Ti substituted on the Al site at the Al3Sc (L1₂) Σ11 (113)[1-10] symmetric tilt boundary, segregant areal density 0.9 nm^-2 by r2SCAN + Landauer transport (remark: this method missed its lab check on pure metals' clean boundaries; the functionals differ widely on the added resistance; what a magnetic solute adds depends strongly on the functional; the functionals differ on the solute's moment; may not be converged) -> RA of the spin-up channel alone 3.12 fΩ m², spin-down resistance-area product 3.35 fΩ m²
symmetric Σ7 (321)[-111] tilt grain boundary in RuAl (CsCl structure) decorated with Co on Ru sites, segregant areal density 3.0 nm^-2 by r2SCAN + Landauer transport (remark: this method missed its lab check on pure metals' clean boundaries; the functionals differ widely on the added resistance; what a magnetic solute adds depends strongly on the functional; the functionals differ on the solute's moment; may not be converged) -> RA of the spin-up channel alone 2.00 fΩ m², spin-down resistance-area product 2.10 fΩ m²
Mn at the Σ9 (114)[1-10] symmetric tilt grain boundary in fcc Rh, substituted for Rh, areal solute concentration 0.82 atoms/nm² by LDA + Landauer transport (remark: the same calculation in r2SCAN missed its lab check on pure metals' clean boundaries; what a magnetic solute adds depends strongly on the functional; may not be converged) -> RA of the spin-up channel alone 0.896 fΩ m², spin-down resistance-area product 0.919 fΩ m²
Mn substituting for Si at the (131) twin boundary in C54 TiSi2, 2.74 solute atoms per nm², with a the shortest axis and c the longest by PBEsol + Landauer transport (remark: the same calculation in r2SCAN missed its lab check on pure metals' clean boundaries; what a magnetic solute adds depends strongly on the functional; may not be converged) -> RA of the spin-up channel alone 4.22 fΩ m², spin-down resistance-area product 3.92 fΩ m²
Co occupying the Ni sublattice at the Σ9 (221)[1-10] symmetric tilt boundary of CsCl-structured NiAl, segregant areal density 4.06 nm^-2 by LDA + Landauer transport (remark: the same calculation in r2SCAN missed its lab check on pure metals' clean boundaries; a lower structure may exist; the solute hardly binds there; the solute's site lies off the boundary plane; what a magnetic solute adds depends strongly on the functional; the functionals differ on the solute's moment; may not be converged; its magnetic state is unsure) -> RA of the spin-up channel alone 2.10 fΩ m², spin-down resistance-area product 2.10 fΩ m²
Co solute at the hcp Ru (21-31) twin boundary, substituted for Ru, areal solute concentration 3.21 atoms/nm² by LDA + Landauer transport (remark: the same calculation in r2SCAN missed its lab check on pure metals' clean boundaries; what a magnetic solute adds depends strongly on the functional; the functionals differ on the solute's moment; may not be converged; its magnetic state is unsure) -> RA of the spin-up channel alone 1.52 fΩ m², spin-down resistance-area product 1.52 fΩ m²